Computed values

We ran r2SCAN+U with the gap of HSE06, with independent particles on NiFeO(PO4) (space group Pnma, orthorhombic) and found that its film extinction coefficient at 248 nm is 0.43 and its index of refraction of the film at 248 nm is 2.13.

When CaPd2O4 (space group I4_1/a, tetragonal) is calculated with r2SCAN, with independent particles, the film extinction coefficient at 248 nm is 1.26 and the index of refraction of the film at 248 nm is 1.51.

When LaAg2Si2 (space group I4/mmm) is calculated with r2SCAN, with independent particles, the film extinction coefficient at 248 nm is 2.02 and the index of refraction of the film at 248 nm is 2.08.

We ran r2SCAN, with independent particles on V7Ge (space group Pm-3, cubic) and found that its film extinction coefficient at 248 nm is 3.19 and its index of refraction of the film at 248 nm is 1.80.